Calculated properties

ordered InAs0.2Sb0.8 [I-4, no. 82], Sn_Sb defect, 1 in every 12 substituted by GAM (remark: doubtful) => substitution energy E_sub 0.88 eV
ScVF6 [Fm-3m, no. 225], neutral Sc_V defect, 32-atom cell, chemical potentials of the pure elements by TM (remark: doubtful: it includes the strain energy of another functional's geometry) => formation energy E_f -4.15 eV
Ir2Co3 [I4/mmm, no. 139], Ni_Ir defect, 1 in every 10 substituted by r2SCAN (remark: doubtful) => substitution energy E_sub 0.03 eV
Fe3Co7Pd2 [Pmmm] by HSE06 => largest local magnetic moment (spin contribution) 3.307 μ_B
magnesium sesquicarbide (Mg2C3) [Pnnm, no. 58] by HSE06 => calculated band-gap energy 2.44 eV
RbAuTe [P6_3/mmc, no. 194] by rSCAN => calculated band-gap energy 0.00 eV
Sc4AuSeS2 [P2/m], neutral N interstitial, 32-atom cell, from the pure elements by HSE06 (remark: doubtful: it includes the strain energy of another functional's geometry) => formation energy E_f -0.29 eV
TiWGe2Si2 [F222, no. 22] by r2SCAN => bulk modulus K 154 GPa